Simulation summary

gas-phase negative ion formation via e⁻ + SiHCl → SiH + Cl⁻ by r²SCAN-D4//ωB97X-D3(BJ) (remark: not checked against measurements) => thermodynamic threshold (T = 0 K) 0.84 eV
single Ta atom adsorbed on clean GaN(10-10), not reacted with the substrate by r²SCAN+rVV10 (remark: this method missed its lab check) => binding energy relative to the free atom (positive = bound) 6.12 eV
amorphous gallium zinc oxide with an atomic Ga:Zn ratio of 1:5, O atom (neighbours Zn at 1.83 Å (which has 3 O), Zn at 2.00 Å (4 O), Zn at 2.01 Å (4 O), Zn at 2.18 Å (4 O); 2.49 Å from the defect) at an O vacancy (charge +1; the missing O was bonded to 4 Zn; nearest metals Zn at 2.0 Å, Zn at 2.0 Å, Zn at 2.1 Å, Zn at 2.2 Å and Zn at 2.8 Å) by HSE06 on r²SCAN geometries (remark: a learned potential made the glass; it may ionize in a larger cell; this form is never the stable one in HSE06) => atomic s spin population ρs in the PAW sphere 0.006 electrons, on-site p spin magnetisation within the PAW radius 0.026 electrons
InGaZnO4 quenched into the amorphous state at 270 K ps⁻¹, no defects introduced by r2SCAN meta-GGA (remark: such values missed their lab check, which had only other elements; a learned potential made the glass) => per-sample mean magnitude of the ¹¹⁵In nuclear quadrupole coupling constant C_Q, averaged across 8 quenched samples 211 MHz, mean absolute ¹¹⁵In quadrupolar coupling constant C_Q (minimum of 8 quenched samples) 197 MHz, largest site-averaged ¹¹⁵In C_Q magnitude among 8 quenched models 227 MHz, scatter (1σ) of the mean size of the quadrupole coupling C_Q of ¹¹⁵In (over 8 quenched samples) 12 MHz
gas-phase dissociation BMe2(OtBu) → BMe2 + OtBu by PBE0-D3(BJ)//ωB97X-D3(BJ) (remark: not checked against measurements) => energy required to break the bond at T = 0 K 5.54 eV
first intermediate in the aqueous cleavage of the Si-Si bond of Si(SiH3)2(OH)-SiH3 (a cluster model of silicon) by HF2⁻, 2 further explicit waters, etchant at 1 mol/L, associative path; at this point: adduct by B3LYP-D4/C-PCM => Si–Si distance to the leaving group 2.350 Å, new Si–F bond length 1.891 Å, angle subtended at the central atom by the added group and the leaving group 86 deg
sinoite (N2OSi2), Cu_Si, charge 0, spin 3/2, about C1 symmetry, nucleus: Si with 1 O at 1.61 Å and 3 N at 1.70 to 1.75 Å, 3.11 Å from the atom with the most spin by HSE06 hybrid DFT (remark: the isotropic part lacks core polarization) => isotropic HFCC of ²⁹Si 10.1 MHz, anisotropic part b of the silicon-29 hyperfine interaction (where A∥ = a + 2b) -0.38 MHz
the gas-phase ion-pair formation e⁻ + TaF3(OH) → TaF2(OH)⁺ + F⁻ + e⁻ by CCSD(T)//ωB97X-D3(BJ) (remark: not checked against measurements) => thermodynamic threshold (T = 0 K) 9.87 eV
Zn–C2H5 bond cleavage in adsorbed Zn(C2H5) to give adsorbed fragments on Ir(111) by rev-vdW-DF2 (remark: this method puts whole depositions too far uphill) => reaction energy for separately adsorbed reactants and products -0.23 eV
amorphous oxide with a metal composition of In:Ga:Zn = 3:2:1, O atom (bonded to 1 In, 1 Ga and 1 Zn; 3.28 Å from the defect) at an O vacancy holding two H (charge 0; as two H on metals; the missing O was bonded to 2 In and 1 Zn; nearest metals In at 2.0 Å, Zn at 2.3 Å, In at 2.4 Å, Ga at 2.8 Å and Ga at 3.4 Å) by r2SCAN meta-GGA (remark: not checked against measurements; a learned potential made the glass; with the core hole its sign may differ) => initial-state O 1s core-level binding energy shift relative to the O average in the defect-free film -0.20 eV, change in the atom's initial-state O 1s binding energy on introducing the defect 0.20 eV
the aqueous half-reaction [MoO3F(OH)]²⁻ + H2O + e⁻ ⇌ [MoO2F(OH)3]³⁻ by PBE0-D3(BJ)/SMD//B3LYP-D4 with no outer waters and a literature proton hydration energy (remark: the same calculation in ωB97M-V/SMD missed its lab check; the method's mean absolute error on like measurements is 0.38 V) => standard reduction potential vs. SHE -2.03 V
initially clean Si(100)-p(2×2) with buckled dimers after adsorption of 1.7 H atoms per nm², 1.18 nm² slab cell by r²SCAN+rVV10 (remark: from a provisional projection) => average H–Si ICOHP of added H bonded to 1 Si -6.10 eV, mean H-Si bond order (ICOBI) for added H bonded to 1 Si 0.94
amorphous oxide with a metal composition of In:Ga:Zn = 1:3:6, H atom (neighbours Zn at 1.62 Å (which has 3 O), Zn at 1.89 Å (4 O); nearest O at 2.65 and 2.88 Å) at an O vacancy holding one H (charge 0; as H on metal; the missing O was bonded to 2 Ga and 2 Zn; nearest metals Zn at 1.8 Å, Zn at 2.2 Å, Ga at 2.7 Å, Ga at 3.1 Å and Ga at 3.4 Å) by HSE06 on r²SCAN geometries (remark: a learned potential made the glass; this form is never the stable one in HSE06) => atomic s spin population ρs in the PAW sphere 0.001 electrons
gas-phase reaction MoOBr2 → MoBr2 + O by PBE0-D3(BJ) (remark: not checked against measurements) => 298 K enthalpy of reaction 624.4 kJ mol⁻¹, reaction entropy at 298 K and 1 bar 139 J/(mol K)
surface decomposition of SiClI* to SiI* + Cl* on the Si termination of TiSi2(111) in the C54 phase by harmonic transition-state theory on RPBE//rev-vdW-DF2 (remark: no saddle was found on the path) => lg(k_fwd/s⁻¹) at 200 °C 5.6, lg(k_fwd/s⁻¹) at 300 °C 7.0, lg(k_fwd/s⁻¹) at 400 °C 8.0, log10 of the reverse rate constant in s⁻¹ at 300 °C, per site at unit coverages 8.6
AlAs, diffusion of interstitial Cl, path: the lowest for long-range travel, charge +1 by GGA-PBEsol (remark: not checked against measurements) => lowest eigenvalue of the saddle-point elastic dipole tensor relative to the orientation-averaged ground state (positive for lattice expansion) 0.3 eV, middle eigenvalue of ΔP = P_saddle − ⟨P_ground state⟩, with ⟨ ⟩ the average over orientations (positive for lattice expansion) 0.5 eV, largest eigenvalue of ΔPij = Pij(saddle) − ⟨Pij(ground state)⟩ averaged over orientations (positive for lattice expansion) 3.7 eV
Si-substituted α-PbO2-type TiO2 (1 Si_Ti per 8 f.u.), C2 symmetry, relaxed to zero stress by r²SCAN+rVV10 (remark: not checked against measurements; the α-PbO2-type cell's phonons weren't tested) => shortest cell length 4.488 Å, intermediate lattice parameter 4.833 Å, longest unit-cell edge 5.425 Å, V_cell/Z 29.42 Å^3, maximum displacement d_max from ideal sites 0.16 Å
amorphous Al2O3 surface with an OH density of 7.2 nm⁻², HfI4 adsorbed, A = 1.11 nm², P = 10 Pa by transition-state theory on optB88-vdW//r²SCAN+rVV10 (remark: not checked against measurements; includes a surface proton's move; one patch of a glass that a learned potential made; the slab has a lower form) => log10 θ_mol,eq (fractional, non-reactive) at 250 °C 0.0
CaCuP in P63/mmc, #194, relaxed using the r2SCAN functional by GGA-PBEsol (remark: it has a gap, or nearly one, in some functional, so may be no metal) => ρ₀λ product along a (constant mean free path approximation) 115 ×10⁻¹⁶ Ω m², c-axis ρ₀λ figure of merit in the constant-mean-free-path approximation 215 ×10⁻¹⁶ Ω m², resistivity × mean free path (constant MFP, based on direction-averaged conductivity) 136 ×10⁻¹⁶ Ω m²
adsorbate-free Ru (0001) facet, C atom (bonded to 3 H and Si; C-Si 1.89 Å) of intact adsorbed SiHMe3, θ = 0.99 nm⁻² by r²SCAN on r²SCAN+rVV10 geometries (remark: at best metastable, as a reacted form is lower) => C Bader charge (ground state) -0.75 e, q_Bader(C) with the core hole (hole charge included) -1.47 e, number of electrons gained by the adsorbate on core-hole formation from Bader analysis, which overestimates the charge transfer 0.37
non-polar orthorhombic (Pbcn) HfO2 with Cd on 6.25% of the cation sites and compensating vacancies on 3.12% of the O sites, stress-free, one quasi-random Hf30Cd2O62 cell by r²SCAN+rVV10 (remark: not checked against measurements) => shortest edge length of the pseudo-cubic unit cell 4.919 Å, intermediate-length cell edge in the pseudocubic setting 5.220 Å, largest pseudocubic lattice parameter 5.715 Å
OZn, F_i by HSE06 hybrid DFT (remark: a lower state may be missing; a further charge may be stable; this method missed its lab check) => highest stable charge state 0.00 e, lowest value of q among the stable charge states -1 e
YAG (Al5O12Y3) in Ia-3d, #230, Mg_Al, lattice site of multiplicity 16 and Wyckoff letter a, bonded to 6 O, bond lengths averaging 1.92 Å by DD-RSH-CAM => nearest-neighbour distance dNN of Mg (neighbour: O), charge +1 1.93 Å, Mg dopant offset from the lattice site at q = +1 0.25 Å, nearest-neighbour distance dNN of Mg (neighbour: O), charge -1 2.06 Å, Mg dopant offset from the lattice site at q = -1 0.00 Å
bimolecular gas-phase exchange HfCl4 + Si2H6 → HfHCl3 + SiH3SiH2Cl by PBE0-D3(BJ)//ωB97X-D3(BJ) (remark: not checked against measurements; the saddle lies below the separated products) => singlet TS enthalpy relative to isolated reactants (T = 298 K) 101.5 kJ mol⁻¹